DFT results

HfTaNbSe6 (space group P3m1) by rev-vdW-DF2 -> formation energy -0.97 eV/atom
SnTi2Pb3O9 (space group Cm) by MACE-MPA-0 (machine-learned potential) -> formation energy -2.15 eV/atom
Ir4GeSi3 (space group Pm) by PBE (remark: doubtful: it includes the strain energy of another functional's geometry) -> formation energy -0.57 eV/atom
Fe4Cd4CO (space group Pmmm) by PBEsol -> formation energy 0.70 eV/atom
TiO2, sheet by LDA -> formation energy -3.20 eV/atom
Pt2Co3Fe5 (space group P4/mmm) by PBEsol -> formation energy -0.08 eV/atom
Pb3Cd5Te8 (space group Cm) by PBE+D3 -> formation energy -0.33 eV/atom
SnSi3Ge4 (space group Pmm2) by MACE-MPA-0 (machine-learned potential) -> formation energy 0.06 eV/atom